Computed values

BEEF-vdW on rescaled rev-vdW-DF2 geometries gives Ga in place of one Ru atom 3.0 Å below the Ru(10-10) surface (remark: the same calculation in rev-vdW-DF2 missed its lab check on pure metals) a substitutional incorporation energy (Ga source: gaseous GaH3 minus 3/2 H2, Ru sink: crystalline Ru) of -1.31 eV and an E_segr from a like site at 4.6 Å depth to this site (negative if exothermic) of 0.10 eV.
HSE06 on r²SCAN geometries gives an In atom (bonded to 5 O; 3.79 Å from the defect) at an O vacancy (charge 0; the missing O was bonded to 2 Ga and 1 Zn; nearest metals Zn at 1.5 Å, Ga at 1.5 Å, Ga at 2.6 Å, In at 3.3 Å and In at 3.8 Å) in low-density a-InGaZnO4 (ρ = 5.24 g/cm³) (remark: such values missed their lab check, which had only other elements; a learned potential made the glass; includes a lasting rearrangement of the glass) a ¹¹⁵In nuclear quadrupole coupling constant (C_Q) of 257 MHz.
rev-vdW-DF2 gives the band of the wag of NH2 bonded to Hf and Si (one mode per cell) at the reacting site after the step N-H* + Hf(NEtMe)4 → N-Hf(NEtMe)3* + HNEtMe on β-Si3N4(0001) with 6.0 NH2 and 6.0 NH per nm² (1.5 nm² cell) (remark: such values missed their lab check in r2SCAN+rVV10; the product may have lower forms) a ν̃_harm of 821 cm^-1.
RPBE//rev-vdW-DF2 predicts that SiN on the Al-terminated (110) surface of Al3Ta (remark: the same calculation in rev-vdW-DF2 missed its lab check) has a formation energy E_f with respect to gaseous NH3, SiH4 and H2 of 0.12 eV.